Compound  Space group  Case  Theory  Remark  Result
SrGa2O4  C2  -  r2SCAN meta-GGA  -  harmonic mean of the directional hole effective masses 1.313 mₑ
Mg3Sc4Al  P4/mmm  -  HSE06 hybrid DFT  -  formation energy per atom -0.17 eV/atom
Sr2YAlAg2Se6  Cm  -  DFT (PBEsol)  -  formation energy per atom -1.24 eV/atom
TaSe2  R-3m  +2% biaxial strain in the (0001) plane  LDA+SOC  -  N(E) within ~0.2 eV of EF 0.644 states/eV per atom; ⟨vF⟩ 4.224 10⁵ m/s
Hg6SSe4Te  P3m1  -  mTASK  -  theoretical E_gap 0.00 eV
ZnLa2  Cmcm  -  r2SCAN meta-GGA  -  average volume per atom 30.3 Å³ per atom
Ag2AlAsS4  P1  +2.4% biaxial strain in the (001) plane, other dimensions held  HISS  doubtful: the cells may differ in a second way, such as a distortion that only some of them made, so their differences needn't come from the stated change  theoretical E_gap 2.93 eV
ZrCo2Zn  Fm-3m  -  RPA@PBEsol  doubtful: it includes the strain energy of another functional's geometry  formation energy per atom -0.23 eV/atom